Computed values

chromium niobate(100) slab (I$\bar{4}$m2), 7.7 Å film
functional: AM05
remark: doubtful: it includes the strain energy of another functional's geometry
surface energy γ: 0.8 J m⁻²

Ca$_3$S$_2$Se(11$\bar{2}$0) slab (P$\bar{6}$m2), 10.0 Å film
functional: r²SCAN+rVV10
remark: doubtful: it includes the strain energy of another functional's geometry
surface energy γ: 1.0 J m⁻²

FeB-type TiSi (Pnma), (100) surface, 12.9 Å film
functional: MACE-MPA-0 (machine-learned potential)
surface energy γ: 2.3 J m⁻²

HInO$_2$(100) slab (Pmn2$_1$), 9.9 Å film
functional: PBEsol+D3(BJ)
remark: doubtful: it includes the strain energy of another functional's geometry
surface energy γ: 1.5 J m⁻²

Mg$_2$Zn$_4$S$_3$Te$_3$(010) slab (Cm), 18.5 Å film
functional: PBEsol
surface energy γ: 0.2 J m⁻²

Fe2Si (I4/mmm), (001) surface, 8.8 Å film
functional: LDA
remark: doubtful: it includes the strain energy of another functional's geometry
surface energy γ: 3.7 J m⁻²

AgCuI$_2$(11$\bar{2}$0) slab (P3m1), 6.5 Å film
functional: PBEsol
surface energy γ: 0.1 J m⁻²

Ta$_2$WMo$_2$(010) slab (Fmmm), 6.8 Å film
functional: EAM (force field)
surface energy γ: 2.2 J m⁻²

ThPd(001) slab (Pnma), 8.7 Å film
functional: r²SCAN+SOC
remark: doubtful: it includes the strain energy of another functional's geometry
surface energy γ: 1.5 J m⁻²

nickel disilicide(110) slab (Fm$\bar{3}$m), 5.8 Å film
functional: PBE
surface energy γ: 1.3 J m⁻²

rock salt calcium telluride(001) slab, 15.7 Å film
functional: PET-OMAD-S (machine-learned potential)
surface energy γ: 0.3 J m⁻²

CdIn(010) slab (Cmmm), 11.8 Å film
functional: PBE
surface energy γ: 0.4 J m⁻²

wurtzite gallium(III) phosphide(10$\bar{1}$0) slab, 9.9 Å film
functional: r2SCAN
remark: doubtful: it includes the strain energy of another functional's geometry
surface energy γ: 0.8 J m⁻²
experiment: GaP (F-43m): surface energy = 2 J/m² (single crystal, (111) face, indentation bend fracture)

Zr$_2$SiGe(010) slab (P2$_1$/m), 7.7 Å film
functional: rev-vdW-DF2
remark: doubtful: it includes the strain energy of another functional's geometry
surface energy γ: 1.9 J m⁻²

cubic CsO$_4$Cl(110) slab, 11.4 Å film
functional: PET-OMat-S (machine-learned potential)
remark: doubtful: the cells may differ in a second way, such as a distortion that only some of them made, so their differences needn't come from the stated change
surface energy γ: 0.1 J m⁻²

CaZnBiF(100) slab (P4/nmm), 8.4 Å film
functional: r2SCAN
surface energy γ: 0.5 J m⁻²

NaLiSe(110) slab (F$\bar{4}$3m), 13.8 Å film
functional: PBEsol
remark: doubtful: it includes the strain energy of another functional's geometry
surface energy γ: 0.3 J m⁻²

CoPtGeSi(010) slab (Pmc2$_1$), 6.0 Å film
functional: MACE-MPA-0 (machine-learned potential)
surface energy γ: 1.5 J m⁻²

(11-20) F<sub>2</sub>LuSe<sub>2</sub>Y surface (R-3m), 6.1 Å film
functional: PET-MAD-S 1.6 (machine-learned potential)
surface energy γ: 0.9 J m⁻²

GaInO3 (R3c), (11-20) surface, 7.9 Å film
functional: WC
remark: doubtful: it includes the strain energy of another functional's geometry
surface energy γ: 1.3 J m⁻²

Sn$_2$GeSi(010) slab (Cm), 5.5 Å film
functional: rSCAN
remark: doubtful: it includes the strain energy of another functional's geometry
surface energy γ: 0.3 J m⁻²

Ge$_2$Si$_3$C$_3$Sn$_2$(11$\bar{2}$0) slab (R3m), 3.6 Å film
functional: r2SCAN
remark: doubtful: it includes the strain energy of another functional's geometry
surface energy γ: 0.8 J m⁻²

CrB-type YGe(010) slab, 21.5 Å film
functional: SevenNet-l3i5 (machine-learned potential)
surface energy γ: 0.7 J m⁻²

K$_3$AuGe$_4$(100) slab (Pmmn), 6.6 Å film
functional: r2SCAN
remark: doubtful: it includes the strain energy of another functional's geometry
surface energy γ: 0.3 J m⁻²

wurtzite aluminum antimonide(11$\bar{2}$0) slab, 6.5 Å film
functional: RPBE
remark: doubtful: it includes the strain energy of another functional's geometry
surface energy γ: 0.4 J m⁻²

CaMnSi(100) slab (P4/nmm), 9.8 Å film
functional: PBE
surface energy γ: 1.2 J m⁻²

HgP4 (P21/c), (010) surface, 13.0 Å film
functional: LDA
remark: doubtful: it includes the strain energy of another functional's geometry
surface energy γ: 0.7 J m⁻²

V5S4 (I4/m), (110) surface, 6.3 Å film
functional: r2SCAN
remark: doubtful: it includes the strain energy of another functional's geometry
surface energy γ: 1.0 J m⁻²

In$_2$Al$_3$PAs$_4$(010) slab (Imm2), 4.1 Å film
functional: PBE
remark: doubtful: it includes the strain energy of another functional's geometry
surface energy γ: 0.5 J m⁻²

MgZnSe$_2$(10$\bar{1}$0) slab (R$\bar{3}$m), 5.5 Å film
functional: r2SCAN
surface energy γ: 0.4 J m⁻²

wurtzite ZnSe (P63mc), (10-10) surface, 3.5 Å film
functional: PET-OMat-S (machine-learned potential)
surface energy γ: 0.2 J m⁻²
experiment: ZnSe (F-43m): surface energy = 0.6 J/m² ((110) face, fracture energy, fracture experiments)

CuAl5 (P2/m), (001) surface, 6.7 Å film
functional: EAM (force field)
surface energy γ: 0.9 J m⁻²